## trigonal SnInO3 in P-31m
DD-r2SCANH results
theoretical minimum direct band gap: 3.221 eV